When rutile VO2 (space group P4_2/mnm) (shear strain of +1.12% between the [110] and [001] directions) is calculated with MS-B86bl, the density of states within about 0.2 eV of the Fermi level is 0.437 states/eV per atom, the spin polarisation near the Fermi level is 100 % and the largest spin moment on one atom is 1.124 μB.
When orthorhombic Hf3Co2Ni2Si5 (space group Pmm2) is calculated with MACE-MPA-0 (machine-learned potential), the volume is 15.4 Å³/atom.
We ran PBEsol on trigonal Pt2Al3 (space group P-3m1) (-2.4% uniaxial deformation along [0001]) and found that its density of states within about 0.2 eV of the Fermi level is 0.182 states/eV per atom and its uniaxial stress, positive in tension is -7.058 GPa.
When rhombohedral CBrN (space group R3m) is calculated with rVV10, the volume is 21.2 Å³/atom.
When triclinic Li4H16As3PC4O12 (space group P1) is calculated with MACE-MPA-0+D3(BJ) (machine-learned potential), the volume is 10.8 Å³/atom.
When tetragonal ScHf4Fe5 (space group P4/mmm) is calculated with PBEsol, the volume is 14.7 Å³/atom.
We ran r2SCAN on orthorhombic InS (space group Pnnm) (+1% uniaxial deformation along [001]) and found that its hole mass (harmonic mean over directions) is 0.551 m_e, its energy relative to the unstrained cell is 0.487 meV/atom and its uniaxial stress, positive in tension is 0.619 GPa.
When monoclinic Mg2Sn3O8 (space group C2/m) (keeping the Mg2Ru3O8 lattice) is calculated with PBEsol, the elastic Debye temperature is 398.0 K.